Computed values

α-cristobalite SiO2(101) with 4.9 single silanols per nm², surface O atom (bonded to Si, and to Ni of the adsorbate; level with the adsorbate-free surface's top heavy atom) beside the adsorbed product of the step O-Ni(C5H5)* + HCOOH → O-Ni(O2CH)* + CpH (earlier: NiCp2 binds at O-H and loses Cp as CpH), coverage 0.61 per nm²
functional: r2SCAN ΔSCF on r2SCAN+rVV10 geometries
remark: its lab check passed, but had no case like this; the product may have lower forms
O 1s BE (vs. E_vac of the adsorbate-free surface, one-point calibration to experiment): 536.36 eV
O 1s BE shift from the substrate signal: -1.62 eV
initial-state term of ΔE_B(O 1s) relative to the substrate line: -0.99 eV
O 1s XPS shift due to final-state effects, measured from the substrate's own peak: -0.63 eV